Co4IrTa (No. 216), -1.5% (001) biaxial strain / PBEsol+DMFT / largest long-lived d-shell local moment in the paramagnetic state: 0.510 μB / largest instantaneous d-shell magnetic moment: 1.510 μB / QP mass enhancement: 1.681
PtCo2Fe3Mn2 (No. 12), +2.4% strain applied along the [001] axis / PBEsol+DMFT / largest long-lived d-shell local moment in the paramagnetic state: 3.382 μB / largest instantaneous d-shell magnetic moment: 3.580 μB